Computed values

According to r2SCAN meta-GGA, Cu2GeTe3 (space group Imm2) has a V/N of 26.8 Å³/atom.